DFT results

* Hg dopant in Al8Ga28N36: VASP (HSE06 on PBE+U geometries) barrier to hole capture 0.650 eV, DLTS peak temperature 626 K, luminescence energy 2.39 eV
* FePS in P2_1/c: r²SCAN density 4.99 g/cm³, energy above competing phases -22 meV/atom, cohesive energy 4.17 eV/atom; vs lab value: density 4.84 g/cm³ (arsenopyrite type, 298 K, X-ray density)
* Th4Rh6Pd7 in Im-3m: r²SCAN net moment 0.00 μB/atom
* CsNdTi2O6 in P4/mmm: r²SCAN (remark: 4f levels left out) computed band gap 2.78 eV
* CdP2O6 in C2/c: r²SCAN energy of formation -2.17 eV/atom
* H/NC/SiH3-functionalized 3C-SiC(111) (C face, 1/3 coverage each, ε = +2.2%): GGA-PBEsol (remark: counted from the hydrogen-terminated face) added surface stress -0.637 N/m
* NiPtGe (10-11) surface in P-62m, treated as non-magnetic: r²SCAN surface energy 1.45 J/m2
* Mn3GaC (1 0 0) surface in Pm-3m: PET-MAD, on structures that it relaxed and DFT didn't (remark: on the Mn2C side of (100), nearest to Mn) barrier to splitting adsorbed H2 by a learned potential, which relaxed the structures 0.04 eV, transition-state energy for splitting H2 by a learned potential, which relaxed the structures -0.32 eV, energy of H2's fragments side by side by a learned potential, which relaxed the structures -1.14 eV
* Sr2SiSe4 in P2_1: r2SCAN, of the electrons alone, at long wavelengths refractive index 2.252, birefringence 0.014
* WS2 doped to 10^20.52 cm⁻³ with niobium, grown at 1075 °C in 10^−1 bar of hydrogen with the anion chemical potential a fraction 0.8 of the way from the anion-poor to the anion-rich limit, and subsequently annealed at 1050 °C: VASP (PBEsol with hybrid band edges) (remark: hydrogen from H2 or its compound with the anion, whichever gives it the lower chemical potential) log10 of the holes per cm³ 20.52, acceptor level 0.186 eV, log10 of the solubility per cm³ 20.48, supersaturation 0.0250 eV
* ZnAl2S4 in Pmm2: HSE06 computed least direct gap 3.19 eV
* Li3Pt2 in R-3m: GGA-PBE net moment 0.00 μB/atom
* Ag2TiO3 in C2/m: DD-r2SCANH with spin-orbit coupling excess of the least direct gap over the band gap by DD-r2SCANH 0.05 eV
* RaIr2Si2 (0 0 1) surface in I4/mmm: r²SCAN work function 1.46 eV
* NaRh2ZnAs in I4/mmm: r2SCAN+rVV10 volume 16.5 Å³/atom
* Bi2ZnTiO6 in I4mm: HSE06 computed least direct gap 3.70 eV
* LaNCl in C2/m: r2SCAN+rVV10 volume 21.6 Å³/atom
* ZrGe2N4 (0001) surface in P-3m1: r2SCAN+rVV10 ionization energy 6.68 eV
* PbFCl-type SrIF: rev-vdW-DF2 computed band gap 4.30 eV
* CsSrF3 in Pm-3m: r²SCAN computed band gap 7.17 eV
* CuInSe2:Cd (N_Cd = 10^18 cm⁻³, T_growth = 900 °C, anion share = 1, Cu share = 1): VASP (PBEsol with hybrid band edges) log10 of the holes per cm³ 17.76, log10 of the compensating charge per cm³ 20.78, supersaturation -0.925 eV
* CaMgSi in Pnma: r²SCAN density 2.24 g/cm³, cohesive energy 3.32 eV/atom
* ScCu2GeSi in P4/nmm, compare: mixture: RPBE against the same mixture energy in RPBE above the mixture of its competing phases 34 meV per atom
* Rb6Sr3P4S16 in I-4c2: an estimate of Eu²⁺'s light (r2SCAN+U ΔSCF and a learned potential's force constants) estimated Stokes shift of Eu²⁺ 0.52 eV, estimated width of Eu²⁺'s emission band at 300 K 280 meV